Task: estimate the PBE0-D3(BJ) result for the gas-phase reaction [PbBr2]2 → 2 PbBr2 (remark: not checked against measurements).
Answer: 298 K dissociation enthalpy 121.7 kJ/mol and reaction entropy change at 298 K, 1 bar 177 J/(mol K)

Q: What does r2SCAN+rVV10 give for the reaction MoCl5 → MoCl4* + Cl* at a full inhibitor layer of trimethoxy(propyl)silane (bound by Si(nPr)(OMe)3 → SiC6H15O3* + ½ H2; 1.9 per nm²), less one molecule per cell, on Ru(0001) (clean surface) (1.57 nm² cell)?
A: The QTAIM charge of the reacting Ru atom at the transition state is 0.10 e, the QTAIM charge of the reacting Mo atom at the transition state is 1.40 e and the QTAIM charge of the reacting Cl atom at the transition state is -0.55 e.

Q: What does ωB97M-V//PBE0-D3(BJ) give for the gas-phase reaction Y(NiPr2)3 → Y(NHiPr)(NiPr2)2 + propene (remark: not checked against measurements)?
A: The reaction enthalpy at 298 K is 81.2 kJ/mol, the Gibbs free energy of reaction at 298 K and 1 bar is 20 kJ/mol, the Gibbs free energy of reaction at 500 K and 1 bar is -22 kJ/mol and the Gibbs free energy of reaction at 700 K and 1 bar is -63 kJ/mol.

Task: estimate the scalar-relativistic r2SCAN result for an isolated neutral F–Si atom pair (lowest electronic state found, relative to the separate atoms) (remark: not checked against measurements).
Answer: pair potential V(r) at r = 1.4 Å -5.122 eV

Q: What does ωB97M-V//r2SCAN+rVV10 give for the reaction ZnCl2(THF)* + THF(g) → ZnCl2(THF)2* at a top Zn atom (originally bonded to 3 O) on clean wurtzite ZnO(10-10) surface (1.34 nm² cell) (remark: not checked against measurements; a state may be metastable)?
A: The ligand-uptake reaction energy is -0.76 eV.

Task: estimate the r²SCAN result for the undissociated 60° dislocation in AlP (space group F-43m) (Burgers vector 1/2⟨110⟩, line along ⟨110⟩, glide plane (111), core structure: glide set, with a 5/7 ring and a single period, dipole array with cores 19 Å apart) (remark: not checked against measurements).
Answer: most acute bond angle at the aluminum core 93 degrees, maximum bond angle at the Al core 141 degrees, (ΔV/V_bulk)_min of the atomic Voronoi cells at the Al core -6.6 % and max[(V_Voronoi − V_bulk)/V_bulk] over atoms at the Al core 20.8 %

Task: estimate the PBE0-D3(BJ)/SMD//B3LYP-D4 with no outer waters result for complex formation in water (HF + [MoO2F4]²⁻ → [MoOF5(OH)]²⁻) (remark: not checked against measurements, and ωB97M-V/SMD's mean absolute error on binding constants is 8.1 log units).
Answer: decadic logarithm of K_eq at 25 °C -13.0

Task: estimate the r2SCAN+rVV10 result for the reaction O-H* + GeH4 → O-GeH3* + H2 on amorphous Si2N2O with 1.7 NH2, 3.4 OH and 3.4 NH per nm² (1.18 nm² cell) (remark: one patch of a glass that a learned potential made; the slab has a lower form).
Answer: H-H separation at the saddle point (bond formed in the reaction) 0.79 angstrom, d_TS(Ge–O) of the bond formed in the reaction 3.28 angstrom, d_TS(O–H) of the bond cleaved in the reaction 1.72 angstrom, d_TS(Ge–H) of the bond cleaved in the reaction 2.26 angstrom, lower bound on ν_imag of the transition state 194 cm⁻¹ and ZPE(TS) − ZPE(separated reactants) -0.02 eV

Q: What does r²SCAN give for the rock-salt TiN(001) / L12 Al3Sc(111) junction (listed from the bottom up, matched at 10:3 surface cells, strained by up to 1.8%, close-packed rows parallel) (remark: an idealized interface)?
A: The net Bader charge on the lower TiN per unit interface area is -1.1 e/nm² and the net Bader charge per area of the upper Al3Sc is 1.1 e/nm².

Q: What does transition-state theory on HSE06-D3(BJ)//r2SCAN+rVV10 give for the reaction O-H* + MoO2Cl2 → O-MoO2Cl* + HCl at a full inhibitor layer of HCOOH (bound by HCOOH + OH* → CHO2* + H2O; 4.5 per nm²) on amorphous Al2O3 with 7.2 OH per nm² (1.11 nm² cell, gas at 10 Pa) (remark: not checked against measurements; an unconfirmed saddle; one patch of a glass that a learned potential made; the slab has a lower form; with estimated vibrations)?
A: The k_B T² d ln k/dT for the reaction from the adsorbed state at 400 °C is 1.71 eV, the log10 of the surface reaction rate constant relative to the adsorbed state, k in s⁻¹, T = 400 °C is 0.4, the log10 k_r (reverse reaction, k_r in s⁻¹) at 400 °C is 10.9 and the log10 of the reaction probability at 400 °C is -9.4.

Q: What does PBEsol + Boltzmann transport with a constant mean free path give for LaRhSi (space group P2_13) (r2SCAN structure) (remark: the same calculation in r2SCAN missed its lab check)?
A: The initial slope dρ_H/dB of the ordinary Hall resistivity at 295 K (negative if electron-like) is 10.7 ×10⁻¹⁰ m³/C.

Q: What does r2SCAN+rVV10 give for free-standing 2H-WS2 monolayer with an Fe interstitial inside the layer (remark: the same atoms are lower as another defect; such values missed their lab check)?
A: The (2+/+) double donor level above the valence band is -0.50 eV, the (2+/+) double donor level below the conduction band is 2.48 eV, the vacuum-aligned ε(+2/+1) is -6.46 eV, the (+/−) transition level above the valence band is 1.12 eV, the (+/−) transition level below the conduction band is 0.85 eV and the vacuum-aligned ε(+1/-1) is -4.83 eV.